compound; symmetry; system; method; magnetic moment [Bohr magnetons per atom]
Sc6Ru4FeCo intermetallic; P4/mmm; +3% axial strain in the [100] direction; PBEsol+SOC; 0.12